Relaxed structures from a DFT study of P on N's site in AlN (P63mc)

They can include metastable forms, forms that only their symmetry keeps from distorting, and reference structures, such as a clean host or a free molecule. Many lattices were held, and may come from another functional. Learned potentials proposed many of the starting structures, and made any amorphous part.

A supercell with the defect (80 Al, 79 N and 1 P atoms, charge +4), relaxed in r2SCAN:
160
Lattice="-12.4285 0 0 6.2142 -5.3817 9.9579 -1.5536 13.4542 0" pbc="T T T"
Al -9.307 1.755 0.002
Al -4.658 4.479 0.014
Al -10.869 9.886 0.002
Al -7.75 9.881 0.023
Al -4.661 9.87 0.017
Al -1.56 9.874 0.005
Al -3.117 12.548 0.018
Al -12.428 12.555 0.002
Al -9.321 12.56 0.04
Al -6.211 12.565 0.039
Al -6.225 1.803 0.058
Al -3.1 1.799 0.055
Al -10.817 6.217 1.559
N -10.871 4.394 1.757
N -9.287 7.185 1.814
N -10.874 -0.91 1.894
N -7.767 -0.895 1.931
N -4.659 -0.896 1.936
N -1.562 -0.912 1.905
N -9.314 1.774 1.903
N -3.106 1.791 1.945
N -0.006 1.763 1.887
N -7.767 4.483 1.897
N -4.656 4.482 1.92
N -1.543 4.469 1.884
N -6.206 7.172 1.897
N -3.083 7.182 1.899
N -1.536 9.845 1.898
N -10.879 9.857 1.898
N -7.77 9.858 1.915
N -4.655 9.858 1.911
N -6.218 1.799 1.95
N 0.145 7.076 2.335
Al -9.317 3.571 2.438
Al -1.601 6.229 2.394
Al -10.875 0.88 2.479
Al -7.764 0.897 2.519
Al -4.666 0.897 2.523
Al -1.558 0.878 2.498
Al 0.003 3.542 2.451
Al -6.215 3.588 2.51
Al -3.11 3.576 2.498
Al -7.765 6.274 2.451
Al -4.66 6.276 2.468
Al -9.329 8.967 2.465
Al -6.212 8.966 2.486
Al -3.099 8.984 2.487
Al -10.875 11.669 2.494
Al -7.767 11.66 2.499
Al -4.664 11.655 2.503
Al -1.556 11.671 2.483
Al 0.015 9.041 2.562
P 0.497 6.292 3.876
N -9.345 3.601 4.346
N -9.318 -1.762 4.389
N -6.216 -1.785 4.403
N -3.118 -1.805 4.405
N -0.028 -1.714 4.377
N -7.756 0.92 4.441
N -1.587 0.888 4.397
N 1.556 0.895 4.38
N -0.053 3.471 4.364
N -6.226 3.6 4.437
N -3.104 3.604 4.402
N -1.318 6.237 4.379
N -7.79 6.292 4.362
N -4.625 6.285 4.371
N -9.356 8.994 4.371
N -6.223 8.958 4.386
N -3.088 8.979 4.392
N -0.066 9.2 4.433
N -4.674 0.909 4.456
Al -7.77 -0.89 4.971
Al -4.662 -0.905 4.984
Al -1.585 -0.882 4.979
Al 1.553 -0.883 4.981
Al -0.02 1.709 4.98
Al -9.333 1.785 4.962
Al -6.215 1.807 5.018
Al -3.106 1.8 4.983
Al 1.49 4.25 4.971
Al -1.539 4.397 5.02
Al -7.799 4.496 4.965
Al -4.653 4.495 4.973
Al -6.191 7.177 4.971
Al -3.162 7.23 5.002
Al -7.756 9.891 4.967
Al -4.678 9.862 4.978
Al 1.553 9.944 5.02
Al -1.628 10.019 5.009
Al -9.113 7.339 5.069
Al -0.296 7.667 5.346
N 1.527 4.521 6.818
N -6.228 -3.617 6.858
N -3.101 -3.621 6.867
N 0 -3.58 6.899
N 3.096 -3.581 6.908
N -7.781 -0.913 6.867
N -4.654 -0.925 6.907
N -1.55 -0.901 6.873
N 1.552 -0.891 6.883
N -3.087 1.805 6.906
N 0.007 1.799 6.873
N 3.083 1.82 6.861
N -7.797 4.508 6.854
N -4.644 4.513 6.861
N -1.543 4.501 6.887
N -9.349 7.18 6.872
N -6.22 7.162 6.863
N -3.076 7.172 6.863
N -6.202 1.793 7.088
N -0.033 7.249 7.058
Al -6.238 -1.826 7.433
Al -3.074 -1.835 7.442
Al -4.578 0.845 7.419
Al -7.859 0.852 7.416
Al -6.216 3.701 7.413
Al 0.002 -1.777 7.491
Al 3.093 -1.788 7.487
Al -1.521 0.883 7.453
Al 1.545 0.897 7.473
Al -3.104 3.616 7.46
Al -0.008 3.583 7.483
Al 3.095 3.607 7.463
Al -7.77 6.283 7.488
Al -4.655 6.296 7.477
Al 1.534 6.291 7.497
Al -6.217 8.96 7.465
Al -3.1 8.973 7.495
Al 3.089 8.991 7.504
Al -1.573 6.267 7.555
Al -0.001 9.065 7.624
N -6.249 -1.843 9.319
N -3.061 -1.841 9.329
N -1.509 0.882 9.343
N 4.635 0.875 9.35
Al -6.24 1.818 9.255
N -6.211 3.633 9.333
N -3.096 3.629 9.346
N -4.659 -4.493 9.359
N -1.536 -4.5 9.382
N 4.642 -4.501 9.382
N 0.011 -1.799 9.384
N 3.104 -1.801 9.383
N 1.57 0.893 9.374
N 0.007 3.589 9.371
N 3.105 3.595 9.357
N -7.774 6.279 9.369
N -4.652 6.288 9.367
N -1.556 6.282 9.42
N 1.548 6.272 9.376
N 1.552 -4.46 9.467
N -4.635 0.878 9.508
Al -4.656 -1.08 9.825
Al 4.658 -0.928 9.936
Al 3.1 1.807 9.942
Al -2.97 1.868 9.858
Al -6.224 -3.632 9.954
Al -1.537 -0.911 9.95
Al 0.03 1.792 9.955
